First-principles data

Q: What does PET-MAD-S 1.6 (machine-learned potential) give for ZnRh4Zr2Sc (space group #166) (under biaxial strain of -3% in the (11-20) plane)?
A: The cell volume per atom is 15.8 Å3/atom.